Compound & Case & Functional & Remark & Shortest bond from adsorbate Br to surface Ni [Å] & Largest change in Br-H bond length on adsorption [Å] \\
\hline
HBr adsorbed on a bare NiSi(010) slab, Pnma convention with the shortest lattice constant along b & non-dissociative adsorption, θ = 0.89 nm⁻² & r2SCAN+rVV10 & the thin slab distorts; the surface is metastable, as it has a lower form; at best metastable, as a reacted form is lower in r2SCAN+rVV10 & 2.58 & 0.016 \\